Simulation summary

1. Ga_Si defect near the interface of Si3N4 with the polar faces of Al0.25Ga0.75N, d = 4.0 Å into a-Si3N4 from the metal-polar (0001) Al0.25Ga0.75N interface (#1), 4 N nearest neighbours: TASK (remark: one site in one model; one charge is only metastable; the glass itself may hold the carrier; its rebonding leaves an atom further out short of a bond; involves a charge at which the stack's own anions bond to each other; the same calculation in HSE06 missed its lab check) transition level above valence band of Al0.25Ga0.75N (+1/0) 0.01 eV, transition level above valence band of Al0.25Ga0.75N (+1/-1) 0.28 eV
2. an O vacancy with added F near the interface of SiO2 on the polar faces of Al0.25Ga0.75N, 1.0 Å into the amorphous SiO2 from interface 1, the metal face, (0001), of Al0.25Ga0.75N against SiO2: HISS (remark: one site in one model; a metastable level in HSE06; the same calculation in HSE06 missed its lab check) transition level above valence band of Al0.25Ga0.75N (+1/0) 4.25 eV, transition level above valence band of Al0.25Ga0.75N (0/-1) 3.74 eV